Calculated properties

Calculations on the gas-phase ligand exchange GeCl4 + AlI3 → GeCl3I + AlClI2 with ωB97X-D3(BJ) yield an entropy change of the reaction at 298 K and 1 bar of 23.0 J/(mol K) and a zero-point energy correction to the reaction enthalpy of -0.2 kJ mol⁻¹.
Calculations on the gas-phase reaction MoOCl₄ + HCOOH → MoO(HCOO)Cl₃ + HCl with ωB97X-D3(BJ) yield an entropy change of the reaction at 298 K and 1 bar of -21.4 J/(mol K) and a zero-point energy correction to the reaction enthalpy of -10.9 kJ mol⁻¹.
Calculations on the gas-phase abstraction reaction of H atoms with B(CH₃)₃ to give B(CH₂)(CH₃)₂ and H₂ with ωB97X-D3(BJ) yield an entropy change of the reaction at 298 K and 1 bar of 24.0 J/(mol K) and a zero-point energy correction to the reaction enthalpy of -5.8 kJ mol⁻¹.
With ωB97X-D3(BJ), we obtain for the gas-phase oxidative addition Mo(CH2CHCH2)Cp(CO) + SiH2Cl2 → MoH(CH2CHCH2)(SiHCl2)Cp(CO) an entropy change of the reaction at 298 K and 1 bar of -188.0 J/(mol K) and a zero-point energy correction to the reaction enthalpy of 8.4 kJ mol⁻¹.
Calculations on the gas-phase formation of RhCl(CO)₄ and SiH₃Cl from RhH(CO)₄ and SiH₂Cl₂ via ligand exchange with ωB97X-D3(BJ) yield an entropy change of the reaction at 298 K and 1 bar of -0.3 J/(mol K) and a zero-point energy correction to the reaction enthalpy of -3.0 kJ mol⁻¹.
Calculations on the gas-phase reaction HfCpCl3 + C6H5OH → Hf(OC6H5)CpCl2 + HCl (second reactant: a molecular model of a phenolic hydroxyl; surface modeled: an oxidised carbon mask, or a resist) with ωB97X-D3(BJ) yield an entropy change of the reaction at 298 K and 1 bar of -40.4 J/(mol K) and a zero-point energy correction to the reaction enthalpy of -12.3 kJ mol⁻¹.
With ωB97X-D3(BJ), we obtain for the gas-phase formation of MoH(O)₂F and SiHCl₂F from MoO₂F₂ and SiH₂Cl₂ via ligand exchange an entropy change of the reaction at 298 K and 1 bar of 11.6 J/(mol K) and a zero-point energy correction to the reaction enthalpy of -1.5 kJ mol⁻¹.
With ωB97X-D3(BJ), we obtain for the silylation channel of the gas-phase SiH₃N(CH₃)₂ + SiHCl₃ reaction leading to CH₃N(CH₃)SiH₂SiCl₃ + H₂ an entropy change of the reaction at 298 K and 1 bar of -45.9 J/(mol K) and a zero-point energy correction to the reaction enthalpy of -13.9 kJ mol⁻¹.
Calculations on the gas-phase formation of In(C₂H₅)F₂ and Zn(C₂H₅)F from InF₃ and Zn(C₂H₅)₂ via ligand exchange with ωB97X-D3(BJ) yield an entropy change of the reaction at 298 K and 1 bar of 5.3 J/(mol K) and a zero-point energy correction to the reaction enthalpy of 3.0 kJ mol⁻¹.
Calculations on the gas-phase reaction Si(OCH3)3(CH2CH2CH3) + Si(NH2)4 → Si(NH2)(OCH3)2(CH2CH2CH3) + Si(NH2)3(OCH3) (second reactant: a molecular model of an amino group; surface modeled: silicon nitride) with ωB97X-D3(BJ) yield an entropy change of the reaction at 298 K and 1 bar of 37.8 J/(mol K) and a zero-point energy correction to the reaction enthalpy of -4.4 kJ mol⁻¹.
Calculations on the gas-phase ligand exchange IrH(CO)4 + AlCl3 → IrCl(CO)4 + AlHCl2 with ωB97X-D3(BJ) yield an entropy change of the reaction at 298 K and 1 bar of 8.9 J/(mol K) and a zero-point energy correction to the reaction enthalpy of -5.0 kJ mol⁻¹.
With ωB97X-D3(BJ), we obtain for the gas-phase formation of TiHCl₃ and CH₃SiH₂SiH₃ from Ti(CH₃)Cl₃ and Si₂H₆ via ligand exchange an entropy change of the reaction at 298 K and 1 bar of 14.8 J/(mol K) and a zero-point energy correction to the reaction enthalpy of 2.3 kJ mol⁻¹.